Calculated properties

Q: What does PET-OMAD-S (machine-learned potential) give for TiTa2Mo3 (No. 123)?
A: The single-crystal elastic constant C44 is 24.19 GPa, the ν_H is 0.411, the longitudinal sound velocity v_l (polycrystalline) is 4.482 km s⁻¹, the polycrystalline transverse sound velocity is 1.744 km s⁻¹ and the elastic Debye temperature θ_D is 233.7 K.

Task: estimate the PET-OMAD-S (machine-learned potential) result for WPdSi2 (P4/mmm).
Answer: single-crystal elastic constant C44 35.87 GPa, ν_H 0.399, longitudinal sound velocity v_l (polycrystalline) 4.955 km s⁻¹, polycrystalline transverse sound velocity 2.028 km s⁻¹ and elastic Debye temperature θ_D 284.9 K